First-principles data

Fe_W-V_S defect pair in a free-standing 2H-WS2 monolayer by dielectric-dependent range-separated hybrid r2SCAN (remark: such values missed their lab check) => (-1/-2) level relative to the valence band maximum 2.74 eV, (-1/-2) level's depth below the conduction band minimum 0.19 eV, absolute (-1/-2) transition level (vacuum level = 0) -3.69 eV
one Sn atom on a free-standing octahedral (1T) SnS2 monolayer missing one S atom from its upper face by r2SCAN+rVV10 (remark: this method missed its lab check) => ETS − E_free atom for penetration through the sheet -1.01 eV, energy at the through-sheet saddle point with respect to bulk tin 2.38 eV, energy of the penetration transition state referenced to the adatom on the pristine sheet 1.33 eV
magnesium aluminate spinel (space group Fd-3m), O-site B by hybrid DFT (HSE06) (remark: this charge state isn't settled) => nearest-neighbor B-O distance (charge state +5) 1.37 Å, off-center distance of the B dopant, charge state +5 2.78 Å, nearest-neighbor B-O distance (charge state +3) 1.41 Å, off-center distance of the B dopant, charge state +3 1.54 Å, nearest-neighbor B-O distance (charge state +2) 1.54 Å, off-center distance of the B dopant, charge state +2 1.40 Å
Cl⁻ production by DEA to gas-phase ZrCl3I with ZrCl2I as the neutral fragment by PBE0-D3(BJ)//ωB97X-D3(BJ) (remark: not checked against measurements) => thermodynamic threshold (T = 0 K) 1.33 eV
N DB with two Si back bonds near the Si2N2O/(001) Si interface, 4.7 Å into the amorphous Si2N2O from interface 2, total charge 0, reaction: N-H + H′2 → N-H′ + HH′ by DFT (r2SCAN) (remark: one path at one site in one model; not checked against measurements) => forward energy barrier 2.72 eV, reverse reaction barrier 2.72 eV, EFS − EIS 0.00 eV
H_Se in a penta-PdSe2 single layer without substrate by rev-vdW-DF2 (remark: a lower bound, as the guest's own compounds aren't counted; not checked against measurements) => neutral defect formation energy (Se-rich, H from H2 gas) 2.07 eV, neutral defect formation energy (Pd-rich, H from H2 gas) 1.88 eV
Y-doped rutile TiO2 with 2 Y replacing Ti and 1 O vacancy per 8 formula units, lowest arrangement found, (001) film at 0% biaxial strain, space group Imm2, the ideal rutile cell's axes a ≤ b by DFT-PBEsol (remark: not checked against measurements; undoped rutile TiO2 comes out much too soft; includes local shifts around the defects) => mean Ti polar displacement along the a axis 0.083 Å, mean Ti polar displacement along the b axis 0.083 Å, avg. Ti polar shift ∥ c 0.000 Å, polarization P from ionic displacements and formal charges 10.3 μC/cm2
restructured a-InGaZnO4 with OH groups after adsorption of 5.2 HCl molecules per nm², 1.16 nm² cell by HSE06//r2SCAN+rVV10 (remark: a rebuilt layer, which a real surface needn't reach; one patch of a glass that a learned potential made) => vacuum potential energy step change from the unmodified surface, relative to the deep-slab potential 1.62 eV
one Cl atom replacing one O atom in amorphous In-Ga-Zn oxide (In:Ga:Zn atomic ratio 2:3:1), mean over sites, Fermi level at the conduction band minimum, against ½Cl2 and ½O2 by hybrid DFT (HSE06) (remark: a learned potential made the glass; not checked against measurements; some of its traps are shallow in r2SCAN, and may ionise in a larger cell) => formation energy in charge state -1 3.21 eV
wurtzite gallium nitride, defect pair of Ga-site Sn and a vacancy on the N sublattice, net spin 1 μB at charge +1 and 0 μB at charge 0 by DD-r2SCAN + one-dimensional multiphonon theory with HSE06 coupling (remark: a lower electronic state was found; from an extrapolated curve; such values missed their lab check badly, and real capture can be far faster) => electron-capture cross section of the +1 charge state at room temperature, direct multiphonon process 3.7e-14 cm²
CoSi2, open step along [11-2] on the (111) surface, fluorite structure, unreconstructed, terrace ending in a whole Si-Co-Si layer, one layer high, from the vicinal (153) surface with terraces 5.6 Å wide, third lowest-energy edge termination in PBEsol at midway chemical potentials, whose least coordinated atom is Co with 4 neighbours, with 1 fewer Si atom per period than the crystal and its terraces would have by LDA on rescaled PBEsol geometries (remark: such dipoles came out smaller than the few measured ones) => electric dipole moment of one repeat length of step (positive for work function change ΔΦ < 0) 0.633 D
antiparallel bilayer of PtS2 on GaS sliding from AbbA BaC to AbbA CbA stacking, sites lettered from the bottom, anions in capitals, strained to a common lattice by DFT (LDA) (remark: not checked against measurements) => lattice parameter 3.525 Å, change in the electrostatic potential discontinuity, top-side minus bottom-side vacuum -157.4 mV, switchable 2D polarization (half the absolute change in out-of-plane dipole moment per unit area) 0.697 pC/m, sliding barrier (out of AbbA CbA stacking) 24.65 meV per unit cell, sliding barrier per area (out of AbbA CbA stacking) 2.291 meV/Å², sliding barrier (out of AbbA BaC stacking) 13.41 meV per unit cell